Calculated properties

alpha-GaN, boron–calcium defect pair (B$_\text{Ga}$–Ca$_\text{Ga}$), charge 0, Cs symmetry, local vibrational mode: the 8th highest of 9, in a phonon gap by DFT (r2SCAN) (remark: its lab check passed, but had no case like this) → change in harmonic wavenumber when the defect's boron-11 atom is replaced by boron-10 3.9 cm⁻¹
4H-SiC (space group P6$_3$mc), boron–gallium defect pair (B$_\text{Si}$–Ga$_\text{Si}$), 4H polytype, charge -1, C1 symmetry, local vibrational mode: the 2nd highest of 3, in a phonon gap by DFT (r2SCAN) (remark: its lab check passed, but had no case like this) → change in harmonic wavenumber when the defect's boron-11 atom is replaced by boron-10 5.6 cm⁻¹